First-principles data

* Mg2SnSiN4 (space group I-42m), at 20 GPa: GLLB-SC calculated E$_{g}$ 3.71 eV